Relaxed structures from a DFT study of one Cs atom on free-standing graphene with a divacancy whose 4 rim atoms are replaced by N and O in turn

They can include metastable forms and reference structures, such as a clean host or a free molecule. Learned potentials proposed many of the starting structures, and made any amorphous part.

A slab (C66CsN2O2), relaxed in r2SCAN+rVV10:
71
Lattice="14.7285 0 0 -7.3642 12.7552 0 0 0 14" pbc="T T F"
C 4.294 1.788 5.847
C 6.761 1.77 5.847
C 3.067 2.503 5.846
C 5.531 2.485 5.84
C 3.073 3.911 5.829
C 5.53 3.899 5.832
C 7.993 3.886 5.85
C 1.852 4.622 5.834
C 4.306 4.611 5.823
C 6.76 4.6 5.837
C -0.617 6.033 5.847
C 1.838 6.034 5.827
C 4.296 6.021 5.819
C 6.75 6.011 5.834
C 0.612 6.745 5.836
C 3.066 6.734 5.819
C 5.523 6.721 5.825
C 7.978 6.722 5.844
C 3.056 8.145 5.822
C 5.509 8.134 5.831
C 0.601 8.155 5.838
C 4.289 8.844 5.826
C 6.734 8.842 5.848
C 1.831 8.857 5.831
C 1.83 10.271 5.839
C 4.295 10.253 5.843
C 0.601 10.986 5.847
C 3.067 10.967 5.845
C 9.225 0.344 5.856
C 11.729 0.276 5.893
N 1.842 0.411 5.933
C 4.275 0.375 5.858
C 6.745 0.356 5.85
C 11.748 1.732 5.898
O -0.576 1.844 5.901
C 1.843 1.765 5.88
C 9.242 1.76 5.865
C 0.628 2.52 5.876
C 8.004 2.472 5.853
C 10.489 2.452 5.879
C 12.937 2.498 5.886
C -1.821 3.901 5.867
C 0.628 3.913 5.852
C 10.459 3.874 5.868
C -0.604 4.63 5.854
C 9.222 4.591 5.856
C 11.67 4.601 5.865
C -3.068 6.024 5.859
C 9.213 6.009 5.853
C -1.851 6.746 5.854
C 10.429 6.732 5.858
C 7.965 8.126 5.85
C -4.309 8.154 5.864
C -1.86 8.164 5.857
C -3.097 8.881 5.868
C -0.632 8.869 5.85
C 9.182 8.854 5.864
C 6.733 10.236 5.872
C -5.575 10.257 5.884
C -3.128 10.304 5.878
C -0.643 10.284 5.853
O 7.937 10.912 5.897
C -4.386 11.023 5.897
C -1.88 10.995 5.865
C 5.518 10.99 5.877
N 5.519 12.344 5.931
C -1.863 12.412 5.856
C 0.617 12.4 5.85
C 3.087 12.381 5.857
C -4.367 12.48 5.894
Cs 7.362 12.753 8.181
